First-principles data

## aqueous reaction Si(NH2)2(OH)-NHSiH3 + F⁻ (Si–N cleavage, SiN_x cluster model), microsolvated by 6 extra waters, 1 mol/L etchant, associative route
ωB97M-V/C-PCM//B3LYP-D4 results
remark: this method missed its lab check; the change with temperature is unreliable; ωB97M-V's Si-N barriers are far below those from measured etch rates
log10 of the pseudo-first-order Eyring rate constant per bond in s⁻¹ at 80 °C and 1 mol/L etchant: 2.1

## Ga2O3 in the amorphous state, O atom (neighbours Ga at 1.82 Å (which has 4 O), Ga at 1.85 Å (3 O), Ga at 2.18 Å (5 O); 2.17 Å from the defect) at an O vacancy with one H 3.4 Å away (charge 0; as H on metal; the missing O was bonded to 3 Ga; the metals nearest to the vacant site are Ga at 2.2 Å, Ga at 2.4 Å, Ga at 2.6 Å, Ga at 3.1 Å and Ga at 3.3 Å)
r²SCAN results
remark: a learned potential made the glass; this form is never the stable one in HSE06
site-projected s spin magnetisation (PAW sphere): 0.005 electrons
p-orbital spin population in the atom's PAW sphere: 0.051 electrons

## Hf0.25Zr0.75O2 (polar orthorhombic Pca2₁) doped with Mg on 6.25% of the cation sublattice and charge-balanced by vacancies on 3.12% of O sites, zero stress, single Zr23Hf7Mg2O62 SQS, homogeneous polarization switching via the tetragonal phase
r²SCAN results
remark: the same calculation in r2SCAN+rVV10 missed its lab check; real films switch at far lower fields
Ec (intrinsic, max. path slope, forward): 10.0 MV/cm
ideal coercive field from the steepest point of the switching energy profile, backward: 7.2 MV/cm

## bilayer van der Waals heterostructure of CdCl2 on GaSe in the antiparallel AbbA CbA configuration, stacking written from the bottom layer up, anion sites capitalized, lattice mismatch fully accommodated by strain
optB86b-vdW results
remark: not checked against measurements
valence band edge referenced to the upper vacuum level: -5.881 eV
E_CBM − E_vac (top side): -4.250 eV

## hydroxylated monoclinic HfO2(-111), with 2.3 terminal OH, 2.3 bridging OH and 2.3 H2O per nm², reaction O-H* + ZrCp(NMe2)3 → O-Zr(C5H5)(NMe2)2* + HNMe2 (first ligand exchange), 1.31 nm² cell
r2SCAN+rVV10 results
remark: not checked against measurements; includes a rearrangement after desorption
energy cost of desorbing the gaseous product from the surface: -0.35 eV

## amorphous In-Ga oxide (In:Ga = 1:2), O atom (bonded to 1 In and 2 Ga; 2.58 Å from the defect) at an O vacancy (charge +2; the missing O was bonded to 2 In and 1 Ga; nearest metals In at 2.2 Å, In at 2.3 Å, Ga at 2.8 Å, Ga at 3.3 Å and Ga at 3.5 Å)
HSE06 on r2SCAN geometries results
remark: such values missed their lab check; a learned potential made the glass; includes a lasting rearrangement of the glass
nuclear quadrupole coupling constant C_Q of ¹⁷O: 6.42 MHz

## monoclinic zirconia, complex of a substitutional Ca impurity at the Zr site and a substitutional F impurity at the O site, charge 0, spin 1/2, on the O site with 3 Zr at a mean 2.09 Å, about C1 symmetry, nucleus: Zr with 7 O at 2.04 to 2.35 Å, 2.06 Å from the atom with the most spin
PBEsol on HSE06 geometries results
remark: this charge is never the stable one; the isotropic part lacks core polarization
b(⁹¹Zr) (axial hf coupling, A∥ = a + 2b): -1.34 MHz

## the reaction CHC(C)CHCHC* → CHCCHCHC* + C* on Al-terminated Ni2Al3(10-11)
optB88-vdW//rev-vdW-DF2 results
remark: the same calculation in rev-vdW-DF2 missed its lab check
activation energy (Ea) relative to the adsorbed reactant state: 1.09 eV

## beta-silicon nitride (P63/m, No. 176), interstitial Rh, charge 0, spin 1/2, about C1 symmetry, nucleus: N with 3 Si at 1.74 to 1.76 Å and 1 Rh at 2.43 Å, 2.43 Å from the atom with the most spin
HSE results
nitrogen-14 hyperfine interaction tensor eigenvalue closest to zero: 1.88 MHz
principal component of A(¹⁴N) with the second-largest magnitude: 2.04 MHz
largest-magnitude principal component of the nitrogen-14 hyperfine interaction: 5.32 MHz
core contribution to A_iso(¹⁴N): -0.70 MHz

## aqueous oxidation of the Ge-Ge bond of GeH3-GeH3 (a cluster model of germanium) by H2O2 with F⁻, 3 more explicit waters, c(etchant) = 1 mol/L, etchant preassembled, oxidation in one step
r2SCAN-D4/SMD//B3LYP-D4 results
remark: this method missed its lab check
Gibbs free energy of the reactant complex relative to the separated reactants at 25 °C: 22.7 kJ/mol
activation Gibbs energy ΔG‡ with respect to separated reactants, 2 Ge–O bonds forming as Ge–Ge and O–O bonds break, with H transfer, 25 °C: 125.7 kJ/mol
product-complex free energy at 25 °C, referenced to the free reactants: -318.4 kJ/mol

## Si vacancy with added H near the interface of SiO2 on Si0.75Ge0.25(001) strained to Si, located in Si0.75Ge0.25, interface 1 at a distance of 3.5 Å
r²SCAN results
remark: one site in one model; one charge is only metastable; the defect moves or rebonds away from this site; the same calculation in HSE06 missed its lab check
defect transition level (+1/0) above EV of Si0.75Ge0.25: -0.38 eV

## IGZO (P2/m, No. 10), complex of a substitutional Li impurity at the Zn site and a substitutional Si impurity at the Ga site, cation-ordered structure, total magnetic moment 1 μB for q = +1 and 0 μB for q = 0
DD-r2SCAN + one-dimensional multiphonon theory with HSE06 coupling results
remark: other routes probably dominate; such values missed their lab check badly, and real capture can be far faster
direct non-radiative multiphonon capture cross-section for electrons at 300 K, defect initially in charge state +1: 1e-21 cm²

## N substituting for O, with H added, near the a-SiO2/a-InGaZnO4 interface, a-InGaZnO4 side of interface 2, d = 1.1 Å
HSE results
remark: one site in one model; the defect moves or rebonds away from this site; an unsure charge correction; the passivant doesn't stay bonded at the defect; its depth differs with its charge; not checked against measurements
binding energy with respect to atomic H (positive = exothermic binding), q = +4 → +4: 2.08 eV

## Sb-doped 2H-MoSe2 (P63/mmc, 6.25% of Se sites substituted, 2.0×10²¹ cm⁻³), layered bulk, neutral dopants in a periodic supercell, undoped r2SCAN+rVV10 lattice parameters, without SOC
TASK on r2SCAN+rVV10 geometries results
remark: the same calculation in HSE06 missed its lab check; the sampled k-points may miss some valleys
hole optical effective mass (undoped host, same hole concentration, jellium background): 1.03 m_e
bare plasma energy of the undoped host with the same number of holes in jellium: 1.64 eV

## (110) ZnF2 with one additional ZnF2 unit, reaction Zn(OCH3)* + F* → ZnF(OCH3)(g) at the added Zn atom (originally bonded to 5 F), 1.65 nm^2 surface supercell
rev-vdW-DF2//r2SCAN+rVV10 results
remark: not checked against measurements
E_des of the etch product: 2.08 eV

## hydroxylated anatase TiO2 (001) facet with 4.7 singly coordinated OH groups per nm², Ti atom (in C11H18OTi; bonded to O and 5 C, and to 2 O of the surface) of the adsorbed product of the step O-H* + O-Ti(C5Me5)(OMe)2* → (O)2Ti(C5Me5)(OMe)* + MeOH (earlier: Ti(C5Me5)(OMe)3 binds at O-H and loses OMe as MeOH), 0.78 nm⁻² coverage
HSE06 ΔSCF on r2SCAN+rVV10 geometries results
remark: not checked against measurements; the real surface's full reconstruction is left out; the product may have lower forms; less sure for a transition metal in a compound
core-level Ti 2p3/2 binding-energy shift (relative to Ti bonded to 3 O and 5 C in gaseous Ti(C5Me5)(OMe)3): 0.75 eV

## reaction MoCp(CO)2(NO)* + O* → Mo(CO)2(NO)* + cyclo[CH(O)CHCHCHCH]* on Mo(110) precovered with 4.6 O per nm², cell cross-section 1.75 nm^2
harmonic transition-state theory on rev-vdW-DF2 results
remark: this method missed its lab check on clean surfaces' barriers; only an estimate, as no saddle converged; may be too fast, as any rise to the separated fragments isn't counted; further bonds break past the saddle
log10 of the forward rate coefficient in s⁻¹ per surface site at 200 °C, for unit coverages of the reactants: -34.1
log10 of the forward rate coefficient in s⁻¹ per surface site at 300 °C, for unit coverages of the reactants: -25.7
log10 of the forward rate coefficient in s⁻¹ per surface site at 400 °C, for unit coverages of the reactants: -19.7

## t-Hf0.75Zr0.25O2:Ga (P42/nmc) with 12.5% Ga on the cation sublattice and 3.12% charge-compensating V_O on the O sublattice, σ = 0, single SQS configuration, Hf21Zr7Ga4O62
GGA-PBEsol results
remark: not checked against measurements; the tetragonal cell is distorted, and is tetragonal only on average
direction-averaged optical permittivity: 5.14

## amorphous In-Ga oxide (In:Ga = 2:1), O atom (bonded to 1 In and 2 Ga; 3.67 Å from the defect) at an O vacancy (charge 0; the missing O was bonded to 1 In and 2 Ga; nearest metals In at 1.5 Å, Ga at 1.9 Å, In at 3.2 Å, Ga at 3.2 Å and Ga at 3.4 Å)
HSE06 on r2SCAN geometries results
remark: such values missed their lab check; a learned potential made the glass; includes a lasting rearrangement of the glass
nuclear quadrupole coupling constant C_Q of ¹⁷O: 5.25 MHz

## amorphous In-Ga-Zn oxide (In:Ga:Zn = 2:3:1), O atom (bonded to 1 In, 1 Ga and 2 Zn at 1.87 to 2.11 Å), defect-free, quenched sample 6
LAK on r2SCAN geometries results
remark: such values missed their lab check; a learned potential made the glass
nuclear quadrupole coupling constant C_Q of ¹⁷O: -2.55 MHz

## HfO2(-111) (monoclinic, fluorinated surface, 18.3 F/nm²), reaction Hf* + 4 F* + 3 HNMe2(g) → Hf vacancy + HfF(NMe2)3(g) + 3 HF(g) at a top Hf atom (originally bonded to 6 F; already out on the surface, 6.3 Å from its lattice site), rebuilt surface structure, A_cell = 1.31 nm²
ωB97M-V//r2SCAN+rVV10 results
remark: r2SCAN+rVV10 missed its lab check on which materials etch; the last uptake includes an O atom's return to its site; the surface has many rebuilt forms, and lower ones may exist; the surface is metastable, as it has a lower form
overall reaction energy per atom removed: 6.02 eV

## amorphous gallium zinc oxide with an atomic Ga:Zn ratio of 5:1, O atom (bonded to 2 Ga; to 2 Ga and 1 Zn without the defect; 3.84 Å from the defect) at interstitial H (charge -1; as a hydroxyl; nearest metals Ga at 2.3 Å, Ga at 2.4 Å, Ga at 2.6 Å, Ga at 2.7 Å and Zn at 3.1 Å)
r²SCAN results
remark: such values missed their lab check; a learned potential made the glass; metals trap two of the electrons; the sign means little, as η is near 1
nuclear quadrupole coupling constant C_Q of ¹⁷O: -4.61 MHz
ηQ: 0.94

## amorphous 4:1:1 indium-gallium-zinc oxide, In atom (bonded to 6 O at 2.09 to 2.45 Å), no defects, quench #5
LAK on r2SCAN geometries results
remark: such values missed their lab check, which had only other elements; a learned potential made the glass
nuclear quadrupole interaction constant C_Q(¹¹⁵In): -206 MHz

## amorphous gallium zinc oxide with an atomic Ga:Zn ratio of 2:1, O atom (bonded to 1 Ga and 2 Zn; 3.63 Å from the defect) at an O vacancy holding one H (charge +1; as H on metal; the missing O was bonded to 2 Ga and 2 Zn; nearest metals Ga at 1.7 Å, Ga at 2.2 Å, Zn at 2.5 Å, Zn at 2.5 Å and Zn at 2.9 Å)
LAK on r2SCAN geometries results
remark: such values missed their lab check; a learned potential made the glass
nuclear quadrupole coupling constant C_Q of ¹⁷O: 5.01 MHz